compound & case & theory & remark & result \\
\hline
clean C54-TiSi2(001) & Si atom (bonded to 3 H and N, and to Si and Ti of the surface) of intact adsorbed trisilylamine, at a coverage of 0.64/nm² & r2SCAN ΔSCF on r2SCAN+rVV10 geometries & not checked against measurements; the thin slab distorts; the surface is metastable, as it has a lower form; at best metastable, as a reacted form is lower; a bond of the surface opens & shift in Si 2p3/2 binding energy from that of Si bonded to 3 H and N in SiH3(NSi2H6) vapor, after adding the surface's pre-adsorption work function -2.80 eV; initial-state part of the Si 2p3/2 shift (relative to Si bonded to 3 H and N in gaseous SiH3(NSi2H6), after adding the adsorbate-free surface's work function) 0.34 eV; final-state (screening) part of the Si 2p3/2 shift (relative to Si bonded to 3 H and N in gaseous SiH3(NSi2H6), after adding the adsorbate-free surface's work function) -3.14 eV \\
bare rutile TiO2(110) & Si atom (in C3H9Si; bonded to 3 C, and to O of the surface) of the adsorbed product of the step SiMe3(NMe2) → SiMe3* + NMe2*, coverage 0.87 per nm² & PBEsol ΔSCF on r2SCAN+rVV10 geometries & not checked against measurements; the product may have lower forms & chemical shift of the silicon 2p3/2 binding energy relative to Si with one N and 3 C neighbours in N,N-dimethyltrimethylsilylamine vapour 0.42 eV \\
clean W(110) surface & Si atom (in ClSi; bonded to Cl, and to 4 W of the surface) of reacted SiCl4 (split into ClSi (on W) and 3 × Cl (on W)), at a coverage of 0.88/nm² & PBEsol ΔSCF on r2SCAN+rVV10 geometries & not checked against measurements; other products may be lower & XPS chemical shift of Si 2p3/2 vs. Si bonded to 4 Cl in SiCl4(g) (adsorbate-free surface work function added) -5.54 eV \\
clean Si-Co-Si trilayer-terminated CoSi2(111) & Si atom (in Cl2Si; bonded to 2 Cl, and to Co and Si of the surface) of reacted SiHCl3 (split into Cl2Si (on Co and Si), H (on Si) and Cl (on Co and Si)), at a coverage of 0.91/nm² & RPBE ΔSCF on r2SCAN+rVV10 geometries & not checked against measurements; other products may be lower & Si 2p3/2 core-level shift relative to Si bonded to H and 3 Cl in gas-phase SiHCl3, with the work function of the adsorbate-free surface added -3.06 eV \\